{"formula": "H₂ on clean Ru(0001)", "case": "coverage 0.99 per nm², reacted: split into 2 × H (on Ru), 1 H-H bond opened", "xc": "RPBE", "remark": "the same calculation in r2SCAN+rVV10 missed its lab check; other products may be lower", "reactive adsorption energy relative to the gas-phase molecule (negative = exothermic) [eV]": -0.96}
{"formula": "AlCl₃ on clean monoclinic HfO₂(001)", "case": "coverage 0.95 per nm², reacted: split into AlCl2 (on Hf and O) and Cl (on Hf), 1 Al-Cl bond opened", "xc": "r2SCAN+rVV10", "remark": "not checked against measurements; counts from the monomer, though the vapour can be largely dimers; the surface is metastable, as it has a lower form; other products may be lower", "reactive adsorption energy relative to the gas-phase molecule (negative = exothermic) [eV]": -5.08}
{"formula": "SiH3(NEt2) adsorbed on bare cubic TaN(100), distorted", "case": "coverage 0.65 per nm², reacted: split into SiC4H11N (on N and Ta) and 2 × H (on Ta), 2 Si-H bonds opened", "xc": "r2SCAN+rVV10", "remark": "this method missed its lab check; the thin slab distorts; the surface is metastable, as it has a lower form; other products may be lower", "reactive adsorption energy relative to the gas-phase molecule (negative = exothermic) [eV]": -2.38}
{"formula": "HfCp(NMe2)3 adsorbed on hydroxylated monoclinic ZrO2(-111), with 4.5 bridging OH per nm²", "case": "coverage 0.75 per nm², reacted: HfC11H24N3 (with H from the surface, on O)", "xc": "RPBE-D3//r2SCAN+rVV10", "remark": "not checked against measurements; other products may be lower", "reactive adsorption energy relative to the gas-phase molecule (negative = exothermic) [eV]": -1.92}
{"formula": "adsorbed N on the H-saturated Si(111) surface, one H per surface Si atom", "case": "coverage 0.87 per nm², reacted: NH (with H from the surface, on Si)", "xc": "r2SCAN+rVV10", "remark": "not checked against measurements; other products may be lower", "reactive adsorption energy relative to the gas-phase molecule (negative = exothermic) [eV]": -4.08}
{"formula": "WCl₅/α-Al₂O₃(0001) (clean surface)", "case": "coverage 0.73 per nm², reacted: split into WCl4 (on Al and O) and Cl (on Al), 1 W-Cl bond opened", "xc": "rev-vdW-DF2//r2SCAN+rVV10", "remark": "not checked against measurements; other products may be lower", "reactive adsorption energy relative to the gas-phase molecule (negative = exothermic) [eV]": -3.18}
{"formula": "XeF₂ on clean Pt(111)", "case": "coverage 0.94 per nm², reacted: split into Xe (on Pt) and 2 × F (on Pt), 2 Xe-F bonds opened", "xc": "r2SCAN+rVV10", "remark": "this method missed its lab check; other products may be lower", "reactive adsorption energy relative to the gas-phase molecule (negative = exothermic) [eV]": -3.14}
{"formula": "hexafluorobutadiene adsorbed on Si0.5Ge0.5(100)-(2×1), with one H on each dimer atom", "case": "coverage 0.82 per nm², reacted: 1 of its C on 1 Ge, 1 of its C on 1 Si, inserted into a surface bond, and in the surface 1 Ge-Si bond opened", "xc": "RPBE-D3//r2SCAN+rVV10", "remark": "not checked against measurements; one random arrangement of the alloy; other products may be lower", "reactive adsorption energy relative to the gas-phase molecule (negative = exothermic) [eV]": -0.57}
{"formula": "adsorbed SiCl₂ on amorphous SiO₂ at an OH coverage of 4.1 groups per nm²", "case": "coverage 0.69 per nm², reacted: its Si on 1 O and 1 Si, inserted into a surface bond, and in the surface 1 Si-O bond opened", "xc": "HSE06-D3//r2SCAN+rVV10", "remark": "the same calculation in r2SCAN+rVV10 missed its lab check; one small patch, and a learned potential made the glass; the surface is metastable, as it has a lower form; other products may be lower", "reactive adsorption energy relative to the gas-phase molecule (negative = exothermic) [eV]": -2.18}
{"formula": "AlEt3 adsorbed on Mo(110), with half a layer of O in threefold hollows (2×1)", "case": "coverage 0.89 per nm², reacted: split into AlC4H10 (on O) and C2H5 (on Mo), 1 Al-C bond opened", "xc": "r2SCAN+rVV10", "remark": "not checked against measurements; counts from the monomer, though the vapour can be largely dimers; other products may be lower", "reactive adsorption energy relative to the gas-phase molecule (negative = exothermic) [eV]": -2.99}
{"formula": "SiMe2Cl2 adsorbed on bare anatase TiO2(101)", "case": "coverage 0.86 per nm², reacted: split into SiC2H6Cl (on O and Ti) and Cl (on Ti), 1 Si-Cl bond opened", "xc": "rev-vdW-DF2//r2SCAN+rVV10", "remark": "not checked against measurements; other products may be lower", "reactive adsorption energy relative to the gas-phase molecule (negative = exothermic) [eV]": -1.22}
{"formula": "ZrCl4 adsorbed on bare CoSi2(111), ending in a Si-Co-Si trilayer", "case": "coverage 0.91 per nm², reacted: split into ZrCl3 (on Co and Si) and Cl (on Co and Si), 1 Zr-Cl bond opened", "xc": "rev-vdW-DF2", "remark": "not checked against measurements; other products may be lower", "reactive adsorption energy relative to the gas-phase molecule (negative = exothermic) [eV]": -1.37}
{"formula": "Hf(NMe2)4 adsorbed on Ge(100)-(2×1), with one Cl on each dimer atom", "case": "coverage 0.78 per nm², reacted: HfC8H24N4Cl (with Cl from the surface, on Ge)", "xc": "r2SCAN+rVV10", "remark": "not checked against measurements; other products may be lower", "reactive adsorption energy relative to the gas-phase molecule (negative = exothermic) [eV]": -1.30}
{"formula": "otherwise bare AlN(101̄0) slab with adsorbed InMe3", "case": "coverage 1.08 per nm², reacted: split into InCH3 (on N) and 2 × CH3 (on Al), 2 In-C bonds opened", "xc": "r2SCAN+rVV10", "remark": "not checked against measurements; other products may be lower", "reactive adsorption energy relative to the gas-phase molecule (negative = exothermic) [eV]": -3.02}
{"formula": "HCl on GaN(0001) with F:top-Ga = 3:4", "case": "coverage 0.95 per nm², reacted: split into Cl (on Ga) and H (on F), 1 Cl-H bond opened", "xc": "r2SCAN+rVV10", "remark": "not checked against measurements; the slab has an unscreened polarization field; other products may be lower", "reactive adsorption energy relative to the gas-phase molecule (negative = exothermic) [eV]": -1.53}
{"formula": "acetylacetone (enol) adsorbed on bare wurtzite ZnO(10-10)", "case": "coverage 0.75 per nm², reacted: split into C5H7O2 (on Zn) and H (on O), 1 O-H bond opened", "xc": "rev-vdW-DF2//r2SCAN+rVV10", "remark": "other products may be lower", "reactive adsorption energy relative to the gas-phase molecule (negative = exothermic) [eV]": -2.07}
{"formula": "acetylacetone (enol) adsorbed on fluorinated bixbyite In2O3(111), with 3.4 bridging F per nm²", "case": "coverage 0.56 per nm², reacted: split into C5H7O2 (on In) and H (on O), 1 O-H bond opened", "xc": "RPBE-D3//r2SCAN+rVV10", "remark": "not checked against measurements; other products may be lower", "reactive adsorption energy relative to the gas-phase molecule (negative = exothermic) [eV]": -1.25}
{"formula": "SiH₄ on clean Cu(100)", "case": "coverage 0.99 per nm², reacted: split into SiH2 (on Cu) and 2 × H (on Cu), 2 Si-H bonds opened", "xc": "rev-vdW-DF2", "remark": "the same calculation in r2SCAN+rVV10 missed its lab check; other products may be lower", "reactive adsorption energy relative to the gas-phase molecule (negative = exothermic) [eV]": -0.46}
{"formula": "SiMe3Cl adsorbed on bare RuAl(110)", "case": "coverage 1.00 per nm², reacted: split into SiC2H6 (on Ru), CH3 (on Ru) and Cl (on Al and Ru), 1 Si-C and 1 Si-Cl bonds opened", "xc": "rev-vdW-DF2", "remark": "the same calculation in r2SCAN+rVV10 missed its lab check; other products may be lower", "reactive adsorption energy relative to the gas-phase molecule (negative = exothermic) [eV]": -1.93}
{"formula": "AlMe3 adsorbed on bare monoclinic WO3(001)", "case": "coverage 0.92 per nm², reacted: split into AlC2H6 (on O) and CH3 (on O), 1 Al-C bond opened", "xc": "RPBE-D3//r2SCAN+rVV10", "remark": "not checked against measurements; electrons probably enter the slab's conduction band, so it's sensitive to the cell and method; counts from the monomer, though the vapour can be largely dimers; other products may be lower", "reactive adsorption energy relative to the gas-phase molecule (negative = exothermic) [eV]": -1.84}
{"formula": "GaMe3 adsorbed on bare β-Ga2O3(010)", "case": "coverage 0.73 per nm², reacted: split into GaC2H6 (on O) and CH3 (on Ga), 1 Ga-C bond opened", "xc": "RPBE-D3//r2SCAN+rVV10", "remark": "not checked against measurements; the surface is metastable, as it has a lower form; other products may be lower", "reactive adsorption energy relative to the gas-phase molecule (negative = exothermic) [eV]": -2.86}
{"formula": "NbCl₅ on clean Rh(111)", "case": "coverage 1.01 per nm², reacted: split into NbCl4 (on Rh) and Cl (on Rh), 1 Nb-Cl bond opened", "xc": "r2SCAN+rVV10", "remark": "this method missed its lab check; other products may be lower", "reactive adsorption energy relative to the gas-phase molecule (negative = exothermic) [eV]": -4.41}
{"formula": "InMe3 adsorbed on bare Ta(110)", "case": "coverage 0.81 per nm², reacted: split into InCH3 (on Ta) and 2 × CH3 (on Ta), 2 In-C bonds opened", "xc": "rev-vdW-DF2", "remark": "the same calculation in r2SCAN+rVV10 missed its lab check; other products may be lower", "reactive adsorption energy relative to the gas-phase molecule (negative = exothermic) [eV]": -4.20}
{"formula": "AlHMe2 adsorbed on Ir(111), with a quarter layer of O in fcc hollows (2×2)", "case": "coverage 0.98 per nm², reacted: split into AlCH3 (on Ir and O), H (on Ir) and CH3 (on O), 1 Al-H and 1 Al-C bonds opened", "xc": "rev-vdW-DF2", "remark": "not checked against measurements; counts from the monomer, though the vapour can be largely dimers", "reactive adsorption energy relative to the gas-phase molecule (negative = exothermic) [eV]": -4.12}
{"formula": "SiCl₄ on clean W(110)", "case": "coverage 0.88 per nm², reacted: split into SiCl (on W) and 3 × Cl (on W), 3 Si-Cl bonds opened", "xc": "r2SCAN+rVV10", "remark": "this method missed its lab check; other products may be lower", "reactive adsorption energy relative to the gas-phase molecule (negative = exothermic) [eV]": -5.50}
{"formula": "SiMeCl3 adsorbed on bare TiN(100)", "case": "coverage 0.86 per nm², reacted: split into SiCH3Cl2 (on Ti) and Cl (on Ti), 1 Si-Cl bond opened", "xc": "vdW-DF2", "remark": "the same calculation in r2SCAN+rVV10 missed its lab check; other products may be lower", "reactive adsorption energy relative to the gas-phase molecule (negative = exothermic) [eV]": -2.22}
{"formula": "H₂Se on clean Co(0001)", "case": "coverage 1.19 per nm², reacted: split into Se (on Co) and 2 × H (on Co), 2 Se-H bonds opened", "xc": "rev-vdW-DF2", "remark": "the same calculation in r2SCAN+rVV10 missed its lab check; other products may be lower", "reactive adsorption energy relative to the gas-phase molecule (negative = exothermic) [eV]": -3.34}
{"formula": "EtSH adsorbed on hydroxylated hexagonal La2O3(0001), with 10.0 OH per nm²", "case": "coverage 0.83 per nm², reacted: split into C2H5S (on La) and H (on O), 1 S-H bond opened", "xc": "RPBE-D3//r2SCAN+rVV10", "remark": "not checked against measurements; one of several forms of this termination; the surface is metastable, as it has a lower form; other products may be lower", "reactive adsorption energy relative to the gas-phase molecule (negative = exothermic) [eV]": -1.01}
{"formula": "HCl on unpassivated IrO₂(110)", "case": "coverage 0.83 per nm², reacted: split into Cl (on Ir) and H (on O), 1 Cl-H bond opened", "xc": "r2SCAN+rVV10", "remark": "this method missed its lab check; the thin slab distorts; other products may be lower", "reactive adsorption energy relative to the gas-phase molecule (negative = exothermic) [eV]": -3.00}
{"formula": "RuCp2/Ti(0001) (clean surface)", "case": "coverage 0.84 per nm², reacted: split into RuC10H8 (on Ti) and 2 × H (on Ti), 1 Ru-C and 2 C-H bonds opened", "xc": "vdW-DF2", "remark": "the same calculation in r2SCAN+rVV10 missed its lab check; other products may be lower", "reactive adsorption energy relative to the gas-phase molecule (negative = exothermic) [eV]": -4.21}
{"formula": "SiCl4 adsorbed on bare tetragonal SrTiO3(001), TiO2-ended", "case": "coverage 0.83 per nm², reacted: split into SiCl2 (on O and Ti) and 2 × Cl (on Ti), 2 Si-Cl bonds opened", "xc": "RPBE-D3//r2SCAN+rVV10", "remark": "not checked against measurements; the real surface's reconstruction is left out; other products may be lower", "reactive adsorption energy relative to the gas-phase molecule (negative = exothermic) [eV]": -2.95}